* Ge at the Σ11 (113)[1-10] symmetric tilt grain boundary in bcc Mo, substituting for Mo 1.5 Å from the boundary plane, one solute atom per 0.99 nm²: r2SCAN (remark: this method missed its lab check) solute segregation energy, referenced to a substitutional site in bulk Mo (negative values favour segregation) -0.62 eV
* amorphous HfO2 with 6.7 OH per nm², Si atom (bonded to 2 Cl, and to O of the surface) of intact adsorbed SiCl2, coverage 0.84 per nm²: r²SCAN+rVV10 (remark: one small patch, and a learned potential made the glass; a bond of the surface opens) shortest Si-Cl bond distance 2.12 angstrom, distance from Si to its farthest bonded Cl neighbor 2.31 angstrom, Si–O bond length to the surface 1.66 angstrom, vertical offset Δz from the highest non-H atom of the pre-adsorption surface -0.1 angstrom
* bare Ir(111) surface, band of the C-C stretch of CH bonded to two C and Ir (mixed with the bend of CH bonded to two C and Ir; the 2nd highest in wavenumber of 3 such; one mode per cell) at the reacting site after the step RuCp2 → Ru(C5H5)* + C5H5*, slab model with a cell area of 1.0 nm²: r²SCAN+rVV10 (remark: the product may have lower forms) ⟨d⟩ of the stretching bonds 1.479 angstrom, Cartesian IFC between the bonded atoms in the bond direction 20.8 eV/Å², fraction of the band's vibrational character from the assigned motion 42 %
* Ge–Si bond scission in aqueous Ge(SiH$_{3}$)$_{2}$(OH)-SiH$_{3}$, a molecular model of SiGe, by H2O with the aid of H$_{3}$PO$_{4}$, explicit solvation by 3 extra waters, 1 molar etchant, direct channel, not via an adduct: PBE0-D3(BJ)/SMD//B3LYP-D4 (remark: this method missed its lab check; the change with temperature is unreliable; ωB97M-V's barriers for Ge and SiGe are far above those from measured etch rates) decadic logarithm of the Eyring–Polanyi rate per bond in s⁻¹ at 80 °C with etchant at 1 mol dm⁻³ -12.8, decadic logarithm of the Eyring–Polanyi rate per bond in s⁻¹ at 160 °C with etchant at 1 mol dm⁻³ -9.9
* first intermediate in the cleavage of the Si–O bond of the SiO$_{2}$ cluster model Si(OSiH$_{3}$)(OH)$_{2}$-OSiH$_{3}$ by HF$_{2}$⁻ in water, 2 further explicit waters, etchant at 1 mol/L, associative path; at this point: adduct: B3LYP-D4/C-PCM length of the Si–O bond to the leaving group 1.766 angstrom, Si–F distance to the incoming group 1.741 angstrom, bond angle between the newly attached and departing groups 179 degrees
* amorphous Ga-Zn oxide (Ga:Zn = 5:1), Ga atom (with a share of the trapped electrons; neighbours O at 1.84, 1.91 and 2.00 Å; nearest metal Ga at 2.52 Å; 1.21 Å from the defect) at an O vacancy (charge 0; the missing O was bonded to 2 Ga and 1 Zn; nearest metals Ga at 1.2 Å, Ga at 1.6 Å, Zn at 2.5 Å, Ga at 3.1 Å and Ga at 3.3 Å): r2SCAN (remark: a learned potential made the glass) defect-induced increase in the s-electron population of the atom's sphere 0.12
* beta-Ga$_{2}$O$_{3}$ (space group C2/m, monoclinic), (Zn$_\text{Ga}$–H$_\text{i}$) defect complex, energetically preferred configuration in each charge state: r2SCAN (remark: not checked against measurements) relaxation volume for q = +1, E$_{F}$ at the VBM 5.6 Å3, relaxation volume at charge +1, Fermi level at the bottom of the conduction band 12.8 Å3
* B diffusion along the Cu(111)/Ru(0001) coincidence interface, surface cell ratio 13:12, misorientation 16.1°, Ru strain ε1 = -2.7%, ε2 = -2.7%: RPBE (remark: the same calculation in r2SCAN missed its lab check; an idealized interface) solute segregation energy from the preferred site in bulk copper (negative for binding) -1.74 eV
* MoS$_{2}$, Mo recoil, 2H, bonded to 6 S, 150-atom periodic cell, 0 K, lattice optimised with r2SCAN+rVV10, four-index PKA direction [1 -0.71 -0.29 -0.73], 24° from the closest bond, path 1.0 Å from the S atom lying 2.2 Å ahead, E$_{R}$ = 20.6 eV (single run): r²SCAN molecular dynamics time at which the potential energy reaches its maximum 149.7 fs, PKA displacement magnitude Δr at maximum E$_{pot}$ 3.65 angstrom, shortest Mo-Mo interatomic distance in the supercell during the trajectory 2.82 angstrom, minimum Mo–S distance reached in the cell 1.83 angstrom, shortest S-S interatomic distance in the supercell during the trajectory 2.00 angstrom
* Na$_{2}$Si$_{2}$O$_{5}$ with an amorphous structure, one H2O molecule, lowest-energy solute site in one amorphous cell, centred 1.42 Å from the nearest atom of the solute-free host, minimum solute–host separation r(H–O) = 1.56 Å: r²SCAN+rVV10 (remark: not checked against measurements; a learned potential made the glass; bonds of the glass change; for the intact gas, which may also react with the glass) gas insertion energy E$_{ins}$ (w.r.t. the free gas, negative for binding) -1.39 eV, zero-point energy correction to the solution energy 0.11 eV
* CH$_{3}$CH$_{2}$CH$_{2}$CH$_{3}$ on the Al-terminated (10$\bar{1}$1) surface of Ni$_{2}$Al$_{3}$: rev-vdW-DF2 (remark: this method missed its lab check) chemisorption or physisorption energy (negative if bound) -0.39 eV, formation energy ΔE$_{f}$ with respect to gaseous CH$_{4}$ and H$_{2}$ 1.56 eV
* pristine Al(111), ordered monolayer of the thiol C7H8S (R-SH → RS* + ½ H2, R = benzyl), 2-molecule cell, 4.15 molecules/nm²: r²SCAN+rVV10 on rev-vdW-DF2 geometries (remark: this kind of calculation missed its lab check; such changes were mostly too negative; a thicker slab binds a little more weakly) work function shift relative to the uncoated surface -0.83 eV
* HCl-mediated oxidation of the Ge-H linkage of cluster GeH$_{2}$(SiH$_{3}$)-H (SiGe model) by H$_{2}$O$_{2}$ in H2O, 1 mol dm⁻³ preassociated etchant, 3 further water molecules treated explicitly, oxidation in one elementary step: LC-ωPBE-D3(BJ)/SMD//B3LYP-D4 (remark: this method missed its lab check) ΔG of the reactant complex vs. separated reactants (25 °C) 27.1 kJ/mol, ΔG(separated reactants → TS, 25 °C) for concerted formation of Ge–O and H–O and cleavage of Ge–H and O–O 149.8 kJ/mol, free energy of the product complex with respect to the isolated reactants at 25 °C -351.8 kJ/mol
* amorphous In-Zn-O with In:Zn = 1:1, O atom (bonded to 2 In and 2 Zn; 3.80 Å from the defect) at interstitial H (charge -1; as H on metal; nearest metals In at 1.9 Å, Zn at 2.0 Å, In at 2.2 Å, In at 3.0 Å and In at 3.4 Å): r2SCAN (remark: such values missed their lab check; a learned potential made the glass; usually not the lowest form at this charge; includes a lasting rearrangement of the glass) ¹⁷O quadrupole coupling constant (C_Q) -2.14 MHz, η$_{Q}$ 0.33
* one Xe atom on free-standing monolayer h-BN with a 13-atom hole (the three rings about one B) whose 9 rim atoms each carry one H: rev-vdW-DF2 on r²SCAN+rVV10 geometries (remark: r2SCAN+rVV10 missed its lab check on the few such cases measured; partly strain, at r2SCAN+rVV10's lattice constant) permeation barrier from the physisorbed state 0.094 eV
* In-Ga-Zn oxide (amorphous, 3:1:1 metal atomic ratio), O atom (bonded to 2 In and 1 Ga at 1.97 to 2.28 Å), defect-free quenched configuration #5: LAK on r²SCAN geometries (remark: such values missed their lab check; a learned potential made the glass) ¹⁷O quadrupole coupling constant (C_Q) -3.84 MHz